Computed values

* Rh6Mn4O19 [P-1, No. 2]: r2SCAN bulk modulus 231 GPa